Within r2SCAN with spin–orbit coupling, p-type carriers in Ba2Ti6O11N2 (Cm) is found to have an absolute Seebeck coefficient S(T = 300 K) at doping level N = 1e+18 cm⁻³ of 699 uV/K, an absolute Seebeck coefficient S(T = 300 K) at doping level N = 1e+19 cm⁻³ of 501 uV/K, an absolute Seebeck coefficient S(T = 300 K) at doping level N = 1e+20 cm⁻³ of 301 uV/K and an absolute Seebeck coefficient S(T = 300 K) at doping level N = 1e+21 cm⁻³ of 96 uV/K.